DFT results

[r²SCAN on HSE06 geometries] wurtzite ZnO (P63mc), Au on Zn's site, charge +2, spin 1/2, about Cs symmetry, nucleus: Zn with 4 O at 1.94 to 2.01 Å, 2.01 Å from the atom with the most spin, mean of 2 alike (remark: the isotropic part lacks core polarization): ⁶⁷Zn Fermi contact parameter a = -16.0 MHz, axial hyperfine parameter b(⁶⁷Zn) (where A∥ = a + 2b) = -2.38 MHz